{"compound": "Ga substituting for As near the interface of Al2O3 with As-terminated GaAs(001)", "system": "9.4 Å into the GaAs from interface 2, the lower As-terminated (001) face of GaAs against Al2O3, at a site bonded to 4 Ga", "method": "HISS", "remark": "one site in one model; not converged with the cell's size; the same calculation in HSE06 missed its lab check", "Fermi level position above the GaAs VBM where the stable charge state changes between +1 and 0 [eV]": 0.10, "Fermi level position above the GaAs VBM where the stable charge state changes between 0 and -1 [eV]": 0.57, "Fermi level position above the GaAs VBM where the stable charge state changes between -1 and -2 [eV]": 0.89}